DFT results

Crystal; System; Functional; Remark; Lowest segregation energy, referenced to a substitutional site in bulk Mo (negative values favour segregation) [eV]
Mn at the Σ13 (510)[001] STGB in bcc Mo; solute coverage of one atom per 0.76 nm²; GGA-PBEsol; the same calculation in r2SCAN missed its lab check; -0.71